With r2SCAN on HSE06 geometries, we obtain for a substitutional arsenic atom next to a substitutional platinum atom in elemental silicon (charge -1, spin 1, about C3v symmetry, nucleus: Si with 4 Si at 2.36 to 2.37 Å, 3.8 Å from the atom with the most spin, mean of 6 alike) (remark: the ground state is unsure; sensitive to the k-mesh) a N↑ − N↓ in the atom's Voronoi cell of 0.043 electrons.
With PBEsol on HSE06 geometries, we obtain for a vacancy of O next to a vacancy of O in hexagonal La2O3 (P-3m1) (charge -2, spin 1, on the O site with 6 La at a mean 2.73 Å and the O site with 4 La at a mean 2.39 Å, about Cs symmetry, nucleus: La with 7 O at 2.32 to 2.74 Å, 6.64 Å from the atom with the most spin, mean of 2 alike) a N↑ − N↓ in the atom's Voronoi cell of 0.008 electrons.
With HSE06, we obtain for a magnesium-on-hafnium substitution next to the oxygen vacancy in monoclinic hafnium(IV) oxide (charge +1, spin 1/2, on the O site with 3 Hf at a mean 2.08 Å, about C1 symmetry, nucleus: Hf with 7 O at 2.04 to 2.28 Å, 2.28 Å from the atom with the most spin) (remark: this charge is never the stable one) a N↑ − N↓ in the atom's Voronoi cell of -0.010 electrons and an integrated d spin density inside the atomic PAW sphere of -0.010 electrons.
With HSE06, we obtain for a fluorine-on-carbon substitution next to a fluorine interstitial in 4H-carborundum (4H polytype, charge +1, spin 1/2, on the quasi-cubic site of C, about C1 symmetry, nucleus: F with 2 Si at 1.76 to 1.80 Å, part of the defect, 2.95 Å from the atom with the most spin) (remark: probably depends on the cell's size) a N↑ − N↓ in the atom's Voronoi cell of 0.031 electrons, a s-orbital spin population in the atom's PAW sphere of 0.009 electrons and a p-orbital spin population in the atom's PAW sphere of -0.003 electrons.
Calculations on a lanthanum-on-zirconium substitution in baddeleyite (zirconium(IV) oxide) (charge +2, spin 3/2, about C1 symmetry, nucleus: La with 7 O at 2.35 to 2.42 Å, part of the defect, 4.33 Å from the atom with the most spin) with PBEsol on HSE06 geometries (remark: a lower, rearranged state exists) yield a N↑ − N↓ in the atom's Voronoi cell of 0.047 electrons.
Calculations on the hafnium vacancy in zircon-type hafnium(IV) silicate (charge +2, spin 1, about C2 symmetry, nucleus: Hf with 8 O at 2.11 to 2.29 Å, 4.23 Å from the atom with the most spin, mean of 2 alike) with PBEsol on HSE06 geometries (remark: the state is in doubt) yield a N↑ − N↓ in the atom's Voronoi cell of 0.000 electrons.
With r2SCAN on HSE06 geometries, we obtain for the phosphorus vacancy in gallium monophosphide (charge 0, spin 1/2, about Cs symmetry, nucleus: P with 4 Ga at 2.35 to 2.39 Å, 4.54 Å from the atom with the most spin, mean of 2 alike) (remark: this charge is never the stable one) a N↑ − N↓ in the atom's Voronoi cell of 0.028 electrons.
With r2SCAN on HSE06 geometries, we obtain for a carbon interstitial in zincblende Si$_{0.5}$Ge$_{0.5}$ (an ordered alloy, charge -1, spin 1/2, about Cs symmetry, nucleus: Si with 4 Ge at 2.40 to 2.49 Å, 5.86 Å from the atom with the most spin) a N↑ − N↓ in the atom's Voronoi cell of 0.052 electrons.